Simulation summary

According to r2SCAN+rVV10, Hg6GeTe4S4 [#216] has an atomic volume of 29 Å³ per atom.